Cs8TaNbAs2S6 (P1, #1) was studied in HSE06+D3, where its net magnetic moment μ equals 0.00 μB/atom.
Ba2CaBeO4 (P21/c) was studied in r2SCAN+rVV10, where its V/N equals 15.6 Å³/atom.
SrB2O4 (P21/c) was studied in HSE06, where its ΔE_f equals -2.82 eV/atom.
TeS2 (P-3m1, #164) was studied in optB86b-vdW, where its calculated density equals 4.36 g/cm3 and its energy relative to competing phases equals 26 meV/atom.
The (0 1 1) surface plane of Rb5Gd2Sc3O10 (Cmcm, #63) was studied in r2SCAN+rVV10, where its ionization potential (IP) equals 3.88 eV.
Interstitial H in BaLa2O4 (Fd-3m) was studied in the study of a defect (r2SCAN, against HSE06's band edges), where its energy of formation of the defect with the Fermi energy at the gap centre, in the growth limit that favours it equals 0.69 eV.
LaAlN (P4/nmm, #129) was studied in r2SCAN+rVV10, where its V/N equals 18.1 Å³/atom.
WIr3Al3Si2 (Cmmm, #65) (slab: large) was studied in r2SCAN, where its E_ads of CO (r2SCAN) equals -2.32 eV.